First-principles data

CsRbHCl (space group R3m, no. 160)
functional: evGW0@r2SCAN
calculated minimum direct band gap: 6.436 eV

GeSi4 (space group Imm2)
functional: PBE0
calculated minimum direct band gap: 2.020 eV

Ca3BAsO3 (space group P63/mmc)
functional: HSE06
calculated minimum direct band gap: 3.050 eV

MgZnS2 (space group R3m, no. 160), (0001) in-plane biaxial strain of -3%
functional: DSH
calculated minimum direct band gap: 4.455 eV